DFT results

| Crystal | Space group | System | Method | Remark | Result | experiment |
|---|---|---|---|---|---|---|
| Ga4TeSe2S | P3m1 | neutral S-on-Ga antisite (site 3 of 4), 32-atom cell, from the pure elements | MACE-MPA-0 (machine-learned potential) | doubtful: it includes the strain energy of another functional's geometry | formation energy 2.5 eV | - |
| monoclinic HgZn₃Te₂Se₂ | Cm | - | Stillinger-Weber (force field) | - | vt (polycrystal) 2.033 km s⁻¹; Debye temperature derived from elastic moduli 226.8 K | - |
| orthorhombic Ba₂CuO₃ | Immm | neutral Ba monovacancy, 30-atom simulation cell, with respect to the elemental phases | vdW-DF-cx | doubtful: it includes the strain energy of another functional's geometry | formation energy 6.7 eV | - |
| thallium fluoride-I | - | isolated sheet, number of layers: 1 | DFT (LDA) | - | average electron effective mass 0.36 m₀ | - |
| monoclinic AgP₂BiSe₆ | P2₁ | - | optB88-vdW | - | orientationally averaged effective hole mass (harmonic average) 2.413 m₀ | - |
| LaAuAl3 | I4mm | Zn substituting for Al (4-fold site), 1 in 15 | DFT (PBEsol) | - | density of states within about 0.4 eV of the Fermi energy 0.334 states/eV per atom | - |
| cobalt triantimonide skutterudite | - | neutral Sb monovacancy, 32 atoms per supercell | DFT (PBEsol) | doubtful: the moment doesn't fit the electron count, so bands are partly filled on this k-mesh | net spin magnetization integrated over the cell 0.663 Bohr magnetons; largest atomic spin magnetic moment 0.245 Bohr magnetons | - |
| orthorhombic ordered Hf₀.₇₅Zr₀.₂₅O₂ | Pmm2 | neutral Hf monovacancy (site 2 of 2), 24-atom simulation cell, with respect to the elemental phases | DFT (PBEsol) | - | formation energy 17.1 eV | - |
| tetragonal NaCrN₂ | I4̄2d | neutral Na-on-Cr antisite defect, 32 atoms per supercell | DFT (PBE) | - | density of states within about 0.4 eV of the Fermi energy 0.247 states/eV per atom; largest atomic spin magnetic moment 0.687 Bohr magnetons | - |
| LiFeP | P4/nmm | (100) surface, 5.5 Å film | DFT (PBEsol) | doubtful | electron work function 4.3 eV | - |
| ZB gallium arsenide | - | (110) surface plane, 16.3 Å thick | PBE+D3(BJ) | doubtful: it includes the strain energy of another functional's geometry | specific surface energy 0.8 J/m^2 | surface energy 0.73 J/m² (single crystal, (110) face, indentation bend fracture) |
| AlB₃N₄ | - | isolated sheet | DFT (PBEsol) | - | ΔEf -1.0 eV per atom | - |
| RbYCdAs2 | Cmc21 | (010) surface, 7.5 Å film | PBE0@PBE | - | calculated bandgap energy 1.7 eV | - |
| rhombohedral GaAlO₃ | R3c | - | PBE+D3(BJ) | - | ΔEf -2.5 eV per atom | - |
| monoclinic PdPtHgTe₃ | C2/m | - | PET-OMat-S (machine-learned potential) | - | atomic volume 26 Å³/atom | - |
| hexagonal TaTe₂ (tantalum ditelluride) | P6₃/mmc | As atom occupying a Te lattice site, substitution level 1/16 | DFT (LDA) | doubtful: it includes the strain energy of another functional's geometry | ΔE_sub 0.5 eV | - |
| trigonal ordered Ge₀.₈₇₅Si₀.₁₂₅ | P3m1 | neutral Ge monovacancy (site 4 of 7), Si-rich environment, 32 atoms per supercell | RPBE | - | formation energy 2.2 eV | - |
| α-tin monoxide | - | isolated sheet, number of layers: 1 | vdW-DF-cx | - | ionisation energy 5.2 eV | SnO (P4/nmm): ionisation energy 4.65 eV (film, p-type, measured in air, photoelectron spectroscopy in air) |
| tetragonal ordered Mg₀.₇₅Zn₀.₂₅O | P4/mmm | (110) surface plane, 8.5 Å thick | hybrid DFT (HSE06) | - | calculated bandgap energy 3.9 eV | - |
| orthorhombic Nb₂CN | Imm2 | (100) surface plane, 6.0 Å thick | DFT (PBE) | - | specific surface energy 2.6 J/m^2 | - |
| tetragonal Cu₂ZnGeTe₄ | I4̄2m | Ni atom occupying a Cu lattice site, substitution level 1/8 | MACE-MPA-0 (machine-learned potential) | - | ΔE_sub 0.3 eV | - |
| monoclinic GeSSe | C2 | Ga atom occupying a Ge lattice site, substitution level 1/12 | DFT (PBEsol) | - | ΔE_sub 0.2 eV | - |
| monoclinic BaTiO₃ (barium titanate) | Pm | - | hybrid DFT (HSE06) | - | calculated widest band gap in the vicinity of the Fermi level 3.258 eV; calculated ε(lowest unoccupied) − ε(highest occupied) 3.258 eV | BaTiO3 (P4mm): band gap 3.3 eV |
| SrH₂ (strontium hydride) | - | slab cut parallel to the (001) plane, about 14 Å thick, with chlorine in place of the outermost hydrogen | DFT (PBEsol) | - | z_max − z_min of the atomic positions 14.46 Å; distance from a substituent to the closest unsubstituted atom of the slab 2.797 Å | - |